| Compound | Space group | Case | Method | Result |
|---|---|---|---|---|
| WMoS4 | - | sheet | PBE0@PBE | calculated VBM–CBM gap 3.0 eV |
| Hf3NbN4 | C2/c | - | PET-MAD-S 1.6 (machine-learned potential) | heat of formation -1.8 eV per atom |